Computed values

| Crystal | Symmetry | Case | Method | DOS within ~0.4 eV of E_F [states/eV per atom] |
|---|---|---|---|---|
| NbWSe4 | P-6m2 | neutral W vacancy, 24-atom cell | GFN1-xTB (tight binding) | 0.906 |